DFT results

[r2SCAN+rVV10] FeGa3 in P42/mnm, Nb substituting for Fe, 1 in 8 (remark: doubtful): calculated E_LUMO − E_HOMO = 0.105 eV
[DD-RSH-CAM] Ba2TlNbO6 (barium thallium niobium oxide) in R-3, neutral barium vacancy, 40-atom supercell: calculated E_LUMO − E_HOMO = 0.000 eV, M_tot per cell = 2 μ_B, largest local magnetic moment (spin contribution) = 0.148 μ_B
[LDA] BaPbF6 (barium lead fluoride) in R-3m, substitutional oxygen on the fluorine site, x_O = 8.33%: calculated E_LUMO − E_HOMO = 0.449 eV
[AM05] Ba2V3O9 in P21, Nb substituting for V (site 3 of 3), 1 in 6: calculated E_LUMO − E_HOMO = 0.000 eV
[PBEsol] Zn7S4Te3 in R3m, substitutional selenium on the tellurium site (site 1 of 3), substitution level 1/9 (remark: doubtful: it relaxed to a cell whose proportions differ from the given one's by over 8%): calculated E_LUMO − E_HOMO = 0.179 eV
[LDA] Hf3Zr2SSe9 in P3m1, Bi substituting for Se (site 1 of 9), 1 in 36 (remark: doubtful: the moment doesn't fit the electron count, so bands are partly filled on this k-mesh): calculated E_LUMO − E_HOMO = 0.000 eV
[HSE06] Cd3Zn2S3Te2 in Cm, Ga substituting for Cd (site 3 of 3), 1 in 9: calculated E_LUMO − E_HOMO = 0.000 eV
[r2SCAN] TaVO5 in Pnma, As substituting for O (site 1 of 4), 1 in 20: calculated E_LUMO − E_HOMO = 0.000 eV
[HSE06] bandylite (H4CuBO4Cl), substitutional aluminum on the boron site, substitution level 1/4: calculated E_LUMO − E_HOMO = 3.670 eV, M_tot per cell = 4 μ_B, largest local magnetic moment (spin contribution) = 0.805 μ_B
[r2SCAN+rVV10] intermetallic Nb2FePtSn2 in I-42d, neutral niobium-on-iron antisite, 24-atom supercell: calculated E_LUMO − E_HOMO = 0.000 eV
[HSE06+D3(BJ)] beta-GaSe in P63/mmc, substitutional chromium on the gallium site, substitution level 1/16: calculated E_LUMO − E_HOMO = 0.000 eV
[AM05] chalcopyrite GaCuS2 in I-42d, substitutional zinc on the gallium site, substitution level 1/8: calculated E_LUMO − E_HOMO = 0.000 eV